Calculations on a neutral Sb atom on N's site in GaN(000-1) surface with hydrogen adatoms (three out of four top-layer atoms carry H, 1.05 nm² simulation cell) with ωB97M-V//r²SCAN+rVV10 (remark: r2SCAN+rVV10 missed its lab check; includes a rearrangement of the surface) yield a ΔE(5 → 1, covered site) for segregation between atomic layers (negative if favourable) of -2.57 eV, an E_seg from atomic layer 5 to a 3-fold surface-layer site (negative if favourable) of -4.72 eV and a ΔE_seg from the 5th to the 3rd atomic layer (negative favours segregation) of -0.71 eV.